PBEsol on r2SCAN geometries predicts that Os diffusion by exchange with a vacancy in CNb (#225) (on C's site, paired with a vacancy of C) (remark: not checked against measurements; the ideal crystal is unstable in this method) has an Eb(solute–vacancy), with Eb > 0 for attraction of 0.03 eV.
PBEsol on r2SCAN geometries predicts that Os migration by the vacancy mechanism in WC (P-6m2) (on C's site, paired with a vacancy of C) (remark: not checked against measurements; the host rearranges differently round the pair and the lone vacancy) has an Eb(solute–vacancy), with Eb > 0 for attraction of 1.51 eV.
RPBE on r2SCAN geometries predicts that Nb diffusion by exchange with a vacancy in Al₃Ni₂ (#164) (on Al's site, paired with a vacancy of Al) (remark: not checked against measurements; a structure wasn't relaxed in its final electronic state) has an Eb(solute–vacancy), with Eb > 0 for attraction of 0.25 eV.
RPBE on r2SCAN geometries gives Fe diffusion by exchange with a vacancy in AlIr (#221) (on Al's site, paired with a vacancy of Al) (remark: not checked against measurements) an Eb(solute–vacancy), with Eb > 0 for attraction of -0.07 eV.